Simulation summary

When Be diffusing by the vacancy mechanism in ScAl in No. 221 (Al-site substitutional–vacancy pair, vacancy also on the Al site) is calculated with r2SCAN, the Q_B(Be, TS) from Bader charge analysis is -1.09 e, the transition-state beryllium magnetic moment is 0 μB, the defect relaxation volume in the saddle-point configuration is 2.1 Å3, the minimum Be-Sc distance at the transition state is 2.82 Å and the minimum Be-Al distance at the transition state is 3.26 Å. When the etch step (*Ge)SiH2Cl + H(g) → *Ge• + SiH3Cl(g) (H• breaking the last Si-Ge back bond, from the Si side) on Ge(111) covered by 1 ML H (one per top Ge atom) (cell area 1.25 nm²) is calculated with HSE06-D3(BJ)//r2SCAN+rVV10 with a ωB97M-V cluster correction (remark: r2SCAN+rVV10 missed its lab check on barriers; no saddle was found; semilocal DFT tends to lower or remove radicals' barriers), the overall barrier including desorption (largest rise from any state to a later one) is 0.34 eV. We ran PBEsol ΔSCF on r2SCAN+rVV10 geometries on an O atom (bonded to H and C, and to Ga of the surface; donating an H bond to N) of intact adsorbed iPrOH on bare GaN(10-10) (coverage 1.01 per nm²) (remark: not checked against measurements; at best metastable, as a reacted form is lower) and found that its core-level O 1s binding-energy shift relative to O bonded to H and C in gaseous iPrOH is -1.00 eV. When AlN with dual cation substitution by Mg (16.7%) and Zr (16.7%) in the layered-hexagonal (h-BN-type) phase, layers held planar (in-plane lattice fixed to that of wurtzite (0001) at -1% biaxial strain, one Al₃₂Mg₈Zr₈N₄₈ special quasirandom structure) is calculated with LDA (remark: not checked against measurements), the ΔE vs. wurtzite film is 285.7 meV per formula unit. When atomic C coadsorbed with 5.8 preadsorbed N atoms per nm² on Ir(111) (A = 1.03 nm²) is calculated with optB88-vdW//rev-vdW-DF2 (remark: the same calculation in rev-vdW-DF2 missed its lab check on clean surfaces), the reaction energy of formation from gaseous CH₄ and gaseous H₂ is 2.54 eV and the ΔE_ads relative to the clean surface (positive = weaker adsorption) is 1.08 eV. When the reaction Ge-Se + CH3OH → Ge-OCH3 + H-Se of one molecule with one Ge-Se bond in amorphous phase of GeSe (one typical 2.4 Å bond, attacked Ge coordination: 2 Se + 2 Ge, leaving Se coordination: 2 Ge, angle at leaving Se: 96°) is calculated with PBE0-D3(BJ) on r2SCAN+rVV10 geometries (remark: a learned potential made the glass), the calculated Γ-point band gap of the cell before the molecule is introduced is 1.97 eV, the calculated Γ-point electronic gap of the cell in the initial state (molecule in place, not yet reacted) is 1.92 eV and the calculated Γ-point band gap of the cell at the transition state is 1.95 eV. When C on O's site next to Ga on Al's site in α-Al2O3 in R-3c (charge 0, spin 1, about C1 symmetry, nucleus: C with 1 Ga at 1.90 Å and 3 Al at 1.94 to 2.13 Å, part of the defect and with the most spin) is calculated with HSE06, the isotropic ¹³C hyperfine coupling constant is 24.3 MHz, the b(¹³C) (where A∥ = a + 2b) is -34.8 MHz, the Voronoi atomic spin population ρ is 1.425 electrons, the s contribution to the site's PAW-sphere spin magnetisation is 0.033 electrons and the PAW-sphere p spin population of the atom is 0.759 electrons. We ran r2SCAN+rVV10 on the etch step (*O)SnF3 + H2O(g) → *OH + SnF3(OH)(g) (H2O breaking the last Sn-O back bond; once the site has reacted with 2 HF; Sn in place of the reacting Si atom; the site also has a dative bond to *OH) on α-cristobalite SiO₂(101) surface with 4.9 single silanols/nm² (in-plane cell area of 1.63 nm²) (remark: this method missed its lab check on barriers; a higher saddle may lie on the way; other bonds change too; the saddle may be that of another motion) and found that its intrinsic activation barrier (referenced to the adsorbed reactants) is 0.94 eV, its transition-state energy relative to the separated reactants is -0.11 eV and its backward barrier from a reaction intermediate is 0.49 eV. We ran r2SCAN+rVV10 on the reaction O-TaCl4* + H2O → O-TaCl3(OH)* + HCl (co-reactant's ligand exchange; following O-H* + TaCl5 → O-TaCl4* + HCl; the grafted Ta is bonded to two O of the surface) on hydroxylated HfO₂(1̄11) of the monoclinic phase, with 2.3 terminal and 2.3 bridging OH groups per nm² (simulation cell of area 1.31 nm²) (remark: not checked against measurements; the reference surface relaxed to a lower form; the surface rearranged as it relaxed) and found that its reaction energy with reactants and products at infinite separation is 0.11 eV and its E(separated products) − E(separated reactants) at the best site found is -0.27 eV. We ran HISS + one-dimensional multiphonon theory with HSE06 coupling on Zn on Hf's site in HfSiO4 in I41/amd (net spin 0 μB at charge 0 and 1 μB at charge -1, in a metastable form at charge -1) (remark: a lower electronic state was found; one charge is never the lowest (negative U); one vibration describes it poorly; from an extrapolated curve; such values missed their lab check badly, and real capture can be far faster) and found that its electron trapping cross-section at room temperature, direct multiphonon mechanism, trap charge 0 before capture is 5.4e-16 cm². When gaseous Hf(NEt2) (name: (diethylamido)hafnium) is calculated with binary-encounter-Bethe (BEB) theory on G0W0 levels//ωB97X-D3(BJ) (remark: not checked against measurements), the Maxwellian electron-impact ionization rate coefficient at T_e = 2 eV is 3.8e-15 m³/s, the Maxwellian electron-impact ionization rate coefficient at T_e = 3 eV is 1.5e-14 m³/s, the Maxwellian electron-impact ionization rate coefficient at T_e = 5 eV is 5.8e-14 m³/s and the Maxwellian electron-impact ionization rate coefficient at T_e = 10 eV is 2e-13 m³/s. When Al- and P-codoped o-HfO₂ (Pca2₁), Al at 3.12% and P at 3.12% of the cation sublattice (zero stress, one Hf₃₀AlPO₆₄ special quasirandom structure (SQS)) is calculated with PBEsol (remark: a more distorted form of the stress-free polar phase is lower), the one third of the trace of the static dielectric tensor at fixed strain is 23.3, the static dielectric constant along the long a axis at fixed strain is 19.8, the static dielectric tensor component ε_22 at constant strain is 25.0 and the ε_cc(0) at fixed strain, c being the polar axis is 25.0. When the CH₃CHO adsorbate on the Al/Ru-terminated RuAl(110) facet is calculated with rev-vdW-DF2 (remark: this method missed its lab check), the energy of adsorption (negative = exothermic) is -1.54 eV and the formation energy referenced to gas-phase CH₄, H₂O and H₂ is 1.00 eV. We ran rev-vdW-DF2 on the reaction NO* → N* + O* on Rh(100) and found that its transition-state N–O bond length for the bond being broken is 1.74 Å, its abs(ν_imag) at the TS, rigid slab is 443 cm-1, its net atomic Bader charges summed over the adsorbate in the transition state is -0.99 e and its ZPE correction to the forward barrier is -0.05 eV. When an O atom (bonded to 2 Ga and 1 Zn at 1.89 to 1.98 Å) in amorphous indium gallium zinc oxide with an atomic ratio of In:Ga:Zn = 1:2:1 (defect-free, melt-quenched sample 8) is calculated with HSE06 on r2SCAN geometries (remark: such values missed their lab check; a learned potential made the glass), the nuclear quadrupole coupling constant C_Q of ¹⁷O is 4.19 MHz. When a substitutional Cu impurity at the La site (Cu(La)) in hexagonal La₂O₃ in No. 164 (charge -1, spin 1/2, about Cs symmetry, nucleus: Cu with 4 O at 1.93 to 2.12 Å and 2 La at 3.20 Å, part of the defect and with the most spin) is calculated with r2SCAN on HSE06 geometries, the Voronoi atomic spin population ρ is 0.588 electrons. When the polar Pca2₁ phase of ZrO₂ with 12.5 cat.% Ti ((001) epitaxial film, +2% biaxial strain, alloy modeled by one Zr₂₈Ti₄O₆₄ SQS, polarization reversal of 32 formula units along the lowest path found without constraints) is calculated with HSE06 on r2SCAN+rVV10 geometries, the calculated bandgap (at the transition state) is 4.7 eV. When the etch reaction YF3(s) + 2 HBr(g) → YFBr2(g) + 2 HF(g) of bulk YF3 in Pnma is calculated with HSE06-D3(BJ)//r2SCAN+rVV10 (remark: only r2SCAN+rVV10 has a lab check's verdict), the overall ΔE per removed atom is 4.30 eV. When a Ga vacancy near the SiO₂ interface on both polar faces of Al₀.₂₅Ga₀.₇₅N (Al₀.₂₅Ga₀.₇₅N side of interface 1 (metal face (0001), against SiO₂), 5.8 Å deep, coordinated by 4 N) is calculated with r2SCAN (remark: one site in one model; the defect moves or rebonds away from this site; a broken-symmetry spin state; the same calculation in HSE06 missed its lab check), the U_eff (q = +1) is 0.47 eV. When an O atom (bonded to 3 In; to 3 In and 1 Zn without the defect; 1.59 Å from the defect) at interstitial H (charge +1; as a hydroxyl; nearest metals In at 2.6 Å, In at 2.6 Å, In at 2.6 Å, In at 2.8 Å and Zn at 2.8 Å) in amorphous ternary oxide containing indium and zinc in a mole ratio of 5 to 1 is calculated with HSE06 on r2SCAN geometries (remark: such values missed their lab check; a learned potential made the glass; includes a lasting rearrangement of the glass), the nuclear quadrupole coupling constant C_Q of ¹⁷O is -2.73 MHz. When a Si atom (bonded to 3 C at 1.87 to 1.98 Å; 1.9 Å from the defect's centre; 3.1 Å into the 4H-SiC from the interface at the Si face (0001) of 4H-SiC) at a C vacancy (charge 0; 1.3 Å into the 4H-SiC from the interface at the Si face (0001) of 4H-SiC) in a stack of SiO₂ on 4H-SiC(0001) and (000-1) is calculated with r2SCAN ΔSCF on HSE06 geometries (remark: atoms' shifts narrowly missed their lab check; one small model of the interface; atoms move off their sites; the frozen core made Si's shifts 12% too large in test molecules), the defect-induced shift in the Si 2p binding energy of the same atom is -0.63 eV. We ran r2SCAN on a substitutional Ir impurity at the N site (Ir(N)) in HfN in No. 225 (remark: not checked against measurements) and found that its solution energy of Ir relative to bulk Ir and N₂ is 6.59 eV. When an added O atom (bonded to 2 Zr at 2.04 to 2.06 Å and 1 W at 2.07 Å; 1.9 Å into the orthorhombic Hf0.5Zr0.5O2 from the electrode's outer plane that the polarization points towards) at interstitial O (1.9 Å into the orthorhombic Hf0.5Zr0.5O2 from the electrode's outer plane that the polarization points towards) in a stack of slab of orthorhombic Hf₀.₅Zr₀.₅O₂ between the (001) faces of two tungsten electrodes, with a further 6.0 O atoms per square nanometre is calculated with PBEsol ΔSCF on r2SCAN geometries (remark: atoms' shifts narrowly missed their lab check; one small model of the interface; the stack has a lower, rebuilt form; includes a wider rearrangement of the stack; the oxide's binding energies are probably too high), the O 1s BE (vs. E_F, calibrated to one measured line) is 530.34 eV. When an intermediate of the gas-phase protolysis SiH(N(CH3)2)3 + HBr → SiHBr(N(CH3)2)2 + HN(CH3)2 (singlet, whose only reacting bonds are the old Si-N and the new H-N) is calculated with ωB97X-D3(BJ), the S_rel (298 K, 1 bar, separated reactants as zero) is -140.5 J/(mol K) and the sum of Hirshfeld charges on the atoms of the first reactant is 0.46 e.